[r2SCAN with HSE06 band edges] H6 Li1 N3 Na2 (space group P4₂/m, #84), Naᵢ, assuming phase equilibrium with the bulk decomposition products: formation energy for E_F in the middle of the band gap = -0.34 eV
[r2SCAN with HSE06 band edges] Ag2 Hg1 S4 Si1 (space group Pmn2₁, #31), N_S, 2a site (0, 0.39, 0.87), most favorable growth conditions for the defect: formation energy for E_F in the middle of the band gap = 2.70 eV
[r2SCAN with HSE06 band edges] ordered ZnGe₀.₅Si₀.₅P₂ (space group I4̄, #82), C_P, at the allowed chemical potentials that minimize its formation energy: formation energy for E_F in the middle of the band gap = 1.78 eV
[r2SCAN with HSE06 band edges] AgGaGeS4 (space group I-4), Al on Ge's site, in the growth that favours it most (remark: further charges may be stable): formation energy for E_F in the middle of the band gap = 0.05 eV